monoclinic CuMn3F8 (C2/m, #12)
functional: r2SCAN+U
ρ: 4.20 g/cc
decomposition energy (negative if stable): 80 meV atom⁻¹

hexagonal Re4FeAlB2 (P-6m2, #187)
functional: r2SCAN meta-GGA
ρ: 13.99 g/cc
decomposition energy (negative if stable): 338 meV atom⁻¹
cohesive energy of the solid: 6.32 eV atom⁻¹
density of states at the Fermi level: 0.60 per eV per atom

Mo2SeS3 (P3m1)
functional: r2SCAN+rVV10
ρ: 5.44 g/cc
decomposition energy (negative if stable): 7 meV atom⁻¹
cohesive energy of the solid: 4.91 eV atom⁻¹

Be3P2 (P63mc)
functional: r2SCAN meta-GGA
ρ: 2.24 g/cc
cohesive energy of the solid: 3.92 eV atom⁻¹
lab value: Be3P2 (α, Ia-3): density 2.25 g/cm³

Ho3Mn9Co2B4 (P6/mmm)
functional: r2SCAN meta-GGA
ρ: 7.95 g/cc
decomposition energy (negative if stable): 111 meV atom⁻¹
density of states at the Fermi level: 0.69 per eV per atom

rhombohedral Ni3BIO8 (R-3m, #166)
functional: r2SCAN+U
ρ: 4.61 g/cc
decomposition energy (negative if stable): 139 meV atom⁻¹

FeN (F-43m)
functional: r2SCAN meta-GGA
ρ: 5.30 g/cc
cohesive energy of the solid: 4.88 eV atom⁻¹

GeV2O7 (Pnma)
functional: r2SCAN+rVV10
ρ: 4.85 g/cc
decomposition energy (negative if stable): 30 meV atom⁻¹
cohesive energy of the solid: 5.68 eV atom⁻¹

monoclinic MnCr5N3 (Cm, #8), ISPIN = 1
functional: r2SCAN meta-GGA
ρ: 7.02 g/cc
cohesive energy of the solid: 4.09 eV atom⁻¹
density of states at the Fermi level: 1.017 per eV per atom

orthorhombic gallium monoxide (GaO) (Pnnm, #58)
functional: r2SCAN+rVV10
ρ: 5.13 g/cc
decomposition energy (negative if stable): 37 meV atom⁻¹
cohesive energy of the solid: 4.70 eV atom⁻¹

trigonal Pt2In2Te5 (P-3, #147)
functional: r2SCAN+rVV10
ρ: 7.79 g/cc
decomposition energy (negative if stable): 42 meV atom⁻¹
cohesive energy of the solid: 3.75 eV atom⁻¹
density of states at the Fermi level: 0.25 per eV per atom

La2BeO4 (I-42d)
functional: r2SCAN meta-GGA
ρ: 5.37 g/cc
cohesive energy of the solid: 6.63 eV atom⁻¹

orthorhombic CuFe5N4 (Pmm2, #25)
functional: r2SCAN meta-GGA
ρ: 5.96 g/cc
decomposition energy (negative if stable): 53 meV atom⁻¹
cohesive energy of the solid: 4.71 eV atom⁻¹
density of states at the Fermi level: 0.28 per eV per atom

tetragonal BaAgSb (I4_1md, #109)
functional: r2SCAN+rVV10
ρ: 6.45 g/cc
decomposition energy (negative if stable): 48 meV atom⁻¹
cohesive energy of the solid: 3.61 eV atom⁻¹

hexagonal BaTa3Zn5 (P6mm, #183)
functional: r2SCAN meta-GGA
ρ: 9.85 g/cc
decomposition energy (negative if stable): 136 meV atom⁻¹
cohesive energy of the solid: 3.74 eV atom⁻¹
density of states at the Fermi level: 0.54 per eV per atom

Magnéli phase Ti6O11 (P-1)
functional: r2SCAN+U
ρ: 4.24 g/cc
decomposition energy (negative if stable): 4 meV atom⁻¹

tetragonal Ta2MoO7 (P4/mmm, #123)
functional: r2SCAN+U+rVV10
ρ: 7.41 g/cc
decomposition energy (negative if stable): 224 meV atom⁻¹

orthorhombic GeRu2O5 (Cmc2_1, #36)
functional: r2SCAN meta-GGA
ρ: 7.15 g/cc
decomposition energy (negative if stable): 89 meV atom⁻¹
cohesive energy of the solid: 5.10 eV atom⁻¹
density of states at the Fermi level: 0.33 per eV per atom

rhombohedral Ba4Be4Si19 (R3c, #161)
functional: r2SCAN meta-GGA
ρ: 3.45 g/cc
decomposition energy (negative if stable): 16 meV atom⁻¹
cohesive energy of the solid: 4.35 eV atom⁻¹

GaRuO4 (P21212)
functional: r2SCAN meta-GGA
ρ: 6.40 g/cc
decomposition energy (negative if stable): -4 meV atom⁻¹
cohesive energy of the solid: 4.89 eV atom⁻¹

triclinic NiMo3Te4 (P1, #1)
functional: r2SCAN+rVV10
ρ: 7.80 g/cc
decomposition energy (negative if stable): 14 meV atom⁻¹
cohesive energy of the solid: 4.36 eV atom⁻¹
density of states at the Fermi level: 0.19 per eV per atom

triclinic BiSnGeO5 (P1, #1)
functional: r2SCAN+rVV10
ρ: 8.02 g/cc
decomposition energy (negative if stable): 69 meV atom⁻¹
cohesive energy of the solid: 4.71 eV atom⁻¹

orthorhombic CoAg6Sn (Pmmn, #59)
functional: r2SCAN meta-GGA
ρ: 9.66 g/cc
decomposition energy (negative if stable): 34 meV atom⁻¹
cohesive energy of the solid: 3.12 eV atom⁻¹
density of states at the Fermi level: 0.38 per eV per atom

tetragonal VMn7C2 (P4/mmm, #123)
functional: r2SCAN meta-GGA
ρ: 6.05 g/cc
cohesive energy of the solid: 4.37 eV atom⁻¹
density of states at the Fermi level: 0.352 per eV per atom

Co12Pd4N3 (I4/mmm)
functional: r2SCAN meta-GGA
ρ: 9.29 g/cc
decomposition energy (negative if stable): 29 meV atom⁻¹
cohesive energy of the solid: 4.59 eV atom⁻¹
density of states at the Fermi level: 0.57 per eV per atom

orthorhombic Mn3Ga2Ge (Amm2, #38)
functional: r2SCAN meta-GGA
ρ: 6.43 g/cc
decomposition energy (negative if stable): 120 meV atom⁻¹
cohesive energy of the solid: 3.30 eV atom⁻¹
density of states at the Fermi level: 0.41 per eV per atom

orthorhombic Mg3ScAlN4 (Pna2_1, #33)
functional: r2SCAN meta-GGA
ρ: 2.99 g/cc
decomposition energy (negative if stable): 68 meV atom⁻¹
cohesive energy of the solid: 4.84 eV atom⁻¹

monoclinic ZrRu2O7 (P2_1/c, #14)
functional: r2SCAN+rVV10
ρ: 6.17 g/cc
decomposition energy (negative if stable): 35 meV atom⁻¹

trigonal CoGaTaS5 (P3m1, #156)
functional: HSE06+D3
ρ: 5.60 g/cc

Cu4MoO5 (P2), no spin
functional: r2SCAN meta-GGA
ρ: 5.47 g/cc
cohesive energy of the solid: 4.65 eV atom⁻¹

monoclinic GdZrO4 (C2/m, #12)
functional: r2SCAN meta-GGA
ρ: 6.79 g/cc
decomposition energy (negative if stable): 77 meV atom⁻¹
cohesive energy of the solid: 6.89 eV atom⁻¹

MgNb2N4 (I-42d)
functional: r2SCAN meta-GGA
ρ: 5.12 g/cc
decomposition energy (negative if stable): 66 meV atom⁻¹
cohesive energy of the solid: 5.94 eV atom⁻¹